DFT results

Formula, Space group, Case, Method, Remark, Work function [eV]
intermetallic PtAg3, -, "(11-20) film, approx. thickness: 8 Å, orientation: {110} (parent cubic basis), substitution: Cu for outermost Ag", r2SCAN, -, 4.51
PdAuSn6Sb2 (palladium gold tin antimonide), C2, "(100) facet, film thickness 11.6 Å", MGGAC, "doubtful: the cells may differ in a second way, such as a distortion that only some of them made, so their differences needn't come from the stated change", 4.43
(110) intermetallic TiTaMo2 surface, P4mm, film thickness 6.7 Å, HSE06, -, 4.78
(010) intermetallic Hf6CoPd2 surface, Amm2, film thickness 13.7 Å, HSEsol, -, 4.33